Compound	System	Method	Remark	Result
Si3Ge (P-4m2) with Tl on 6.25% of the Ge sites (7.5×10²⁰ cm⁻³)	ordered alloy, periodic array of neutral dopants, at the undoped r2SCAN lattice, no spin-orbit coupling	TASK on r2SCAN geometries	not checked against measurements	distance of the Fermi level below the top of the valence band when as many holes are added to the undoped host's rigid bands 0.318 eV; g(EF) of the undoped host in the rigid-band model at equal hole concentration 4e+21 per eV per cm³
monoclinic zirconia	pair made of a hydrogen interstitial defect and yttrium substituting for zirconium, charge +1, spin 1/2, about C1 symmetry, nucleus: Zr with 7 O at 2.06 to 2.31 Å, 2.13 Å from the atom with the most spin	DD-PBE0 on HSE06 geometries	a lower, rearranged state exists	Voronoi atomic spin population ρ -0.007 electrons
hydroxylated m-HfO2(-111) slab with 2.3 singly coordinated and 2.3 bridge-bonded OH groups per nm² of surface	surface Hf atom (bonded to 6 O, and to N of the adsorbate; 1.5 Å below the adsorbate-free surface's top heavy atom) beside the adsorbed product of the step O-H* + SiH2(NEt2)2 → O-SiH2(NEt2)* + HNEt2, coverage 0.76 × 10¹⁴ cm⁻²	PBEsol ΔSCF on r2SCAN+rVV10 geometries	its lab check passed, but had no case like this; the product may have lower forms; less sure for a transition metal in a compound	binding energy offset of the hafnium 4f7/2 photoemission peak from the substrate's own peak 0.18 eV
clean (111) surface of aluminum	loss peak (mostly the umbrella of CH3 bonded to Si) in the infrared difference spectrum (after less before, reacting groups only, field normal to the surface, 20 cm-1 line width) of the step SiMe3* → SiMe2* + Me* (earlier: SiMe3(NMe2) dissociates at its bond to NMe2), slab model with a cell area of 1.1 nm²	r2SCAN+rVV10	not checked against measurements; the product may have lower forms	per-cell reduction in infrared intensity IIR, from peak height as a single-line equivalent 3.3 km/mol